r2SCAN molecular dynamics run on rearranged form of amorphous Al2O3 with OH, then modified (added HCl: 0.9 per nm²), recoil ejection of Cl from the surface, kick along the outward normal to the Cl atom, which has 1 Cl-Al bond to the surface and lies 0.34 Å below the highest atom, 1.11 nm² cell at 0 K (remark: not checked against measurements; a learned potential made the glass) finished: outward kinetic energy left to the Cl once it has escaped (estimated after a recoil of 6.599 eV) = 0.38 eV, outward kinetic energy left to the Cl once it has escaped (estimated after a recoil of 8.024 eV) = 1.88 eV
r2SCAN molecular dynamics run on a-InGaZnO4 dosed with 1.7 HCl per nm², starting from the bare surface, recoil ejection of Cl from the surface, kick along the outward normal to the Cl atom, which has 1 Cl-Ga bond to the surface and lies 0.61 Å below the highest atom, 1.16 nm² cell at 0 K (remark: not checked against measurements; a learned potential made the glass) finished: outward kinetic energy left to the Cl once it has escaped (estimated after a recoil of 5.158 eV) = 0.14 eV, outward kinetic energy left to the Cl once it has escaped (estimated after a recoil of 6.391 eV) = 1.59 eV